DFT results

r2SCAN gives Ag2 B1 Ga1 O4 [P1, No. 1] a cell volume per atom of 12.3 Å3/atom. r2SCAN predicts that O4 Ru1 Ti1 [I4₁md, No. 109] has a cell volume per atom of 10.5 Å3/atom. r2SCAN+rVV10 predicts that Al1 F4 S1 Sm1 [P6₃/mmc, No. 194] has a cell volume per atom of 13.6 Å3/atom. r2SCAN gives Cr6C [P4/mmm] a cell volume per atom of 11.7 Å3/atom. r2SCAN gives Ti4RuGe [Cmmm] a cell volume per atom of 15.6 Å3/atom. r2SCAN gives Sr3Si2O7 [I4/mmm] a cell volume per atom of 11.1 Å3/atom. r2SCAN+rVV10 gives Si2 Te1 [Cmcm, No. 63] a cell volume per atom of 25.9 Å3/atom. r2SCAN predicts that O5 Sr2 Y2 [P1̄, No. 2] has a cell volume per atom of 17.0 Å3/atom.